First-principles data

Within DFT (PBEsol), barium incorporated on the lanthanum sublattice (BaLa) (site 2 of 2) in NbLa2NaO6 (space group R3, No. 146) (1 in 6) is found to have a M_tot per cell of 0.997 μ_B and a largest local spin magnetic moment μ_spin of 0.117 μ_B.

Tungsten incorporated on the indium sublattice (WIn) (site 1 of 2) in bixbyite In2O3 (space group Ia-3, No. 206) (1 in 16) was studied in r2SCAN+rVV10 (remark: doubtful: the moment doesn't fit the electron count, so bands are partly filled on this k-mesh), where its M_tot per cell equals 2.037 μ_B and its largest local spin magnetic moment μ_spin equals 1.088 μ_B.

Within r2SCAN meta-GGA, arsenic incorporated on the oxygen sublattice (AsO) (4-fold site) in A-type Y2O3 (space group P-3m1, No. 164) (5.56% As) is found to have a M_tot per cell of 1 μ_B and a largest local spin magnetic moment μ_spin of 0.418 μ_B.

Within r2SCAN+D3(BJ)-ATM, Sr substituting for Y (site 2 of 4) in Y4Sc3InN8 (space group Imm2) (1 in 8) (remark: doubtful) is found to have a M_tot per cell of 0.481 μ_B and a largest local spin magnetic moment μ_spin of 0.077 μ_B.

Ruthenium incorporated on the nickel sublattice (RuNi) (site 1 of 2) in alpha-MoNiO4 (1 in 4) was studied in r2SCAN meta-GGA, where its M_tot per cell equals 6 μ_B and its largest local spin magnetic moment μ_spin equals 1.647 μ_B.

Neutral germanium on the thallium site (GeTl) in MnTl2GeCl6 (space group R-3, No. 148) (30-atom cell) was studied in r2SCAN meta-GGA (remark: not the ground state), where its M_tot per cell equals 16 μ_B and its largest local spin magnetic moment μ_spin equals 4.519 μ_B.

The neutral carbon vacancy (VC) (site 4 of 6) in TiSi2C3 (space group Cm, No. 8) (48-atom cell) was studied in DFT-LDA, where its M_tot per cell equals 2 μ_B and its largest local spin magnetic moment μ_spin equals 0.701 μ_B.

Within DFT (PBEsol), Na substituting for Sr in Sr2OsH6 (space group Fm-3m) (1 in 8) is found to have a M_tot per cell of 1 μ_B and a largest local spin magnetic moment μ_spin of 0.115 μ_B.

Within r2SCAN+D3(BJ)-ATM, germanium incorporated on the arsenic sublattice (GeAs) in Cu3K2RbAs2 (space group R-3m, No. 166) (1 in 8) is found to have a M_tot per cell of 1 μ_B and a largest local spin magnetic moment μ_spin of 0.169 μ_B.

Within DFT-LDA, antimony incorporated on the selenium sublattice (SbSe) (site 3 of 3) in ordered SiS0.5Se1.5 (space group Cm, No. 8) (1 in 18) is found to have a M_tot per cell of 1 μ_B and a largest local spin magnetic moment μ_spin of 0.763 μ_B.

Within N12, the neutral indium vacancy (VIn) (site 3 of 3) in ordered Sc0.625In0.375N (space group Pmmm, No. 47) (32-atom cell) (remark: doubtful: the moment doesn't fit the electron count, so bands are partly filled on this k-mesh) is found to have a M_tot per cell of 2.79 μ_B and a largest local spin magnetic moment μ_spin of 0.328 μ_B.

Within DFT (PBEsol), tungsten incorporated on the aluminum sublattice (WAl) (site 1 of 4) in kyanite (Al2SiO5) (1 in 8) is found to have a M_tot per cell of 3 μ_B and a largest local spin magnetic moment μ_spin of 1.546 μ_B.

The neutral gallium vacancy (VGa) in Al4GaInSb6 (space group Pm, No. 6) (48-atom cell) was studied in r2SCAN+rVV10 (remark: doubtful), where its M_tot per cell equals 0.250 μ_B and its largest local spin magnetic moment μ_spin equals 0.056 μ_B.

Bismuth incorporated on the sulfur sublattice (BiS) in 2H beta-CuCNS (1 in 8) was studied in r2SCAN meta-GGA (remark: doubtful), where its M_tot per cell equals 0.188 μ_B and its largest local spin magnetic moment μ_spin equals 0.021 μ_B.

Within DFT (PBEsol), neutral indium on the arsenic site (InAs) in AlInAsSb (space group P3m1, No. 156) (36-atom cell) (remark: doubtful) is found to have a M_tot per cell of 0.234 μ_B and a largest local spin magnetic moment μ_spin of 0.021 μ_B.

Neutral antimony on the tellurium site (SbTe) (4-fold site) in a sheet of Sb2Te5 (35-atom cell) was studied in DFT (PBEsol) (remark: doubtful), where its M_tot per cell equals 0.956 μ_B.